First-principles data

Formula  System  Theory  Remark  Energy of the highest occupied electronic state in the slab's upper half, with the vacuum level at zero [eV]  Conduction band minimum of the slab's upper half relative to vacuum [eV]
HBr-adsorbed rutile SnO2(110) (surface density 2.3 HBr nm⁻², no preadsorbed species)  simulation cell with a 1.29 nm² cross-section parallel to the surface  r2SCAN+rVV10  sensitive to the slab's thickness  -7.84  -5.63
α-quartz SiO2(0001), F coverage 9.7 nm⁻², following replacement of 2.8 O nm⁻² with 2 F per replaced O  simulation cell with a 1.44 nm² cross-section parallel to the surface  r2SCAN+rVV10  -  -9.64  -2.07